Simulation summary

a shorted capacitor of tetragonal (P4mm) PbZr0.5Ti0.5O3 (001) between Rh-ended RhAl(001) electrodes, 17 cation planes thick, ending in PbO, ordered alloy, CsCl-type RhAl strained to fit the film, abrupt single-domain model | TASK on r2SCAN+rVV10 geometries (remark: not checked against measurements; the electrode is strained by up to 5.2%) | out-of-plane internal field E_int in the film (positive if parallel to the polarization): -1.4 MV/cm
a shorted capacitor of polar (Pca21) Hf0.5Zr0.5O2 (001) between Si-ended CoSi2(001) electrodes, 10 cation planes thick, ordered alloy, fluorite-type CoSi2 strained to fit the film, abrupt single-domain model, polarization counted from cubic fluorite | PBEsol on r2SCAN+rVV10 geometries (remark: not checked against measurements; the electrode is strained by up to 5.1%) | out-of-plane internal field E_int in the film (positive if parallel to the polarization): 0.1 MV/cm
shorted metal-ferroelectric-metal structure of Pca2_1 ZrO₂(111) with Co(0001) as top and bottom electrodes, monodomain layer 6 cation planes thick, abrupt junctions, hcp Co strained to be commensurate with it, P taken as the difference from cubic fluorite | r2SCAN+rVV10 (remark: not checked against measurements; an electrode reconstructed) | out-of-plane internal field E_int in the film (positive if parallel to the polarization): 0.4 MV/cm
shorted metal-ferroelectric-metal structure of Pca2_1 Hf₀.₅Zr₀.₅O₂(001) with W(110) as top and bottom electrodes, 8 cation planes thick, ordered alloy, bcc W strained to fit the film, abrupt single-domain model, polarization counted from cubic fluorite, with Mo in place of all the outermost cations and 1 O added for each outermost cation at its top interface, polarized away from the top interface | TASK on r2SCAN+rVV10 geometries (remark: not checked against measurements; sensitive to spin) | out-of-plane internal field E_int in the film (positive if parallel to the polarization): -1.3 MV/cm
shorted metal-ferroelectric-metal structure of Pca2_1 Hf₀.₅Zr₀.₅O₂(111) with Ru(0001) as top and bottom electrodes, 6 cation planes thick, ordered alloy, hcp Ru strained to fit the film, abrupt single-domain model, polarization counted from cubic fluorite, with Hf in place of all the outermost cations at its top interface, polarized away from the top interface | r2SCAN+rVV10 (remark: not checked against measurements) | out-of-plane internal field E_int in the film (positive if parallel to the polarization): 1.9 MV/cm
short-circuited V(001)/KNbO₃(001)/V(001) capacitor with a tetragonal P4mm film, 16 cation planes thick, ending in NbO2 below and KO above, bcc V strained to fit the film, abrupt single-domain model, polarized away from the top interface | PBEsol on r2SCAN+rVV10 geometries (remark: not checked against measurements; the electrode is strained by up to 5.8%; sensitive to the k-mesh; carriers spilled into the film in r2SCAN+rVV10, so barriers and fields reflect a pinned band edge, not the interface) | out-of-plane internal field E_int in the film (positive if parallel to the polarization): 0.5 MV/cm
short-circuited asymmetric capacitor of tetragonal BaTiO₃ (001) (P4mm) on SrRuO₃(001) with SrO termination, topped by Pt(001), 17 cation planes terminated by TiO₂, cubic perovskite SrRuO₃ and fcc Pt electrodes strained to the film, abrupt, single domain, P pointing away from the top electrode | PBEsol on r2SCAN+rVV10 geometries (remark: not checked against measurements; sensitive to spin; a band edge is near the Fermi level in r2SCAN+rVV10, so carriers may spill into the film) | out-of-plane internal field E_int in the film (positive if parallel to the polarization): -0.8 MV/cm
shorted metal-ferroelectric-metal structure of Pca2_1 HfO₂(001) with W(110) as top and bottom electrodes, 8 cation planes thick, bcc W strained to fit the film, abrupt single-domain model, polarization counted from cubic fluorite, with 1/2 O added for each outermost cation at its top interface, polarized toward the top interface | PBEsol on r2SCAN+rVV10 geometries (remark: not checked against measurements) | out-of-plane internal field E_int in the film (positive if parallel to the polarization): 1.7 MV/cm
RuAl(001)/KNbO₃(001)/RuAl(001) capacitor (P4mm film, Ru-terminated electrodes) under short-circuit boundary conditions, 16-cation-plane film, NbO₂-terminated at the bottom and KO-terminated at the top, RuAl (CsCl type) strained to the film in-plane lattice, sharp interfaces, single domain, polarization down, away from the top electrode | r2SCAN+rVV10 (remark: not checked against measurements; the electrode is strained by up to 5.8%; sensitive to the k-mesh; carriers spilled into the film in r2SCAN+rVV10, so barriers and fields reflect a pinned band edge, not the interface) | out-of-plane internal field E_int in the film (positive if parallel to the polarization): -1.7 MV/cm
a shorted capacitor of wurtzite Al0.67Sc0.33N (0001) between Mo(110) electrodes, 8 cation planes thick, ordered alloy with zigzag chains of the rarer cation, bcc Mo strained to fit the film, abrupt single-domain model, with 1/3 N removed for each outermost cation at its top interface, polarized away from the top interface | LDA on r2SCAN+rVV10 geometries (remark: not checked against measurements) | out-of-plane internal field E_int in the film (positive if parallel to the polarization): 3.2 MV/cm
shorted metal-ferroelectric-metal structure of Pca2_1 HfO₂(001) with Ta(110) as top and bottom electrodes, single-domain ferroelectric 8 cation planes thick, misfit taken up by straining bcc Ta, abrupt interfaces, taking P = 0 for cubic fluorite | LDA on r2SCAN+rVV10 geometries (remark: not checked against measurements) | out-of-plane internal field E_int in the film (positive if parallel to the polarization): 3.8 MV/cm
shorted MIM capacitor with a wurtzite Al₀.₇₅Y₀.₂₅N(0001) dielectric and W(110) electrodes, 8 cation planes thick, ordered alloy with zigzag chains of the minority cation, bcc W strained to the film, single domain | PBEsol on r2SCAN+rVV10 geometries (remark: not checked against measurements; the electrode is strained by up to 5.4%; an interface reacted) | out-of-plane internal field E_int in the film (positive if parallel to the polarization): 4.3 MV/cm
shorted capacitor of polar (Pca21) Hf0.5Zr0.5O2 (001) on Ti-ended TiN(111) and under Ta(110), 8 cation planes thick, ordered alloy, rock-salt TiN and bcc Ta strained to fit the film, abrupt single-domain model, polarization counted from cubic fluorite, polarized away from the top interface | r2SCAN+rVV10 (remark: not checked against measurements; the film became distorted at an interface) | out-of-plane internal field E_int in the film (positive if parallel to the polarization): -3.7 MV/cm
shorted MIM capacitor with a wurtzite Al₀.₆₇Sc₀.₃₃N(0001) dielectric and Pt(111) electrodes, thickness 8 cation planes, zigzag-ordered alloy, fcc Pt electrode strained to the film, abrupt single-domain model, top-interface electrode layer adjacent to the film made entirely of Ru, polarization oriented toward the top interface | PBEsol on r2SCAN+rVV10 geometries (remark: not checked against measurements) | out-of-plane internal field E_int in the film (positive if parallel to the polarization): 0.1 MV/cm
RuO₂/o-Hf₀.₅Zr₀.₅O₂/RuO₂ stack in short circuit ((001)-oriented Pca2_1 film, O-terminated (100) electrodes), 8 cation planes thick, ordered alloy, rutile RuO2 strained to fit the film, abrupt single-domain model, polarization counted from cubic fluorite, with 1/2 O added for each outermost cation at its top interface, polarized away from the top interface | r2SCAN+rVV10 (remark: not checked against measurements; sensitive to spin; the film became distorted at an interface) | out-of-plane internal field E_int in the film (positive if parallel to the polarization): -10.6 MV/cm
a shorted capacitor of wurtzite AlN (0001) between Ru(0001) electrodes, 8 cation planes thick, hcp Ru strained to fit the film, abrupt single-domain model, with 1/3 H added for each outermost cation at its top interface, polarized away from the top interface | LDA on r2SCAN+rVV10 geometries (remark: not checked against measurements; sensitive to the k-mesh) | out-of-plane internal field E_int in the film (positive if parallel to the polarization): 0.8 MV/cm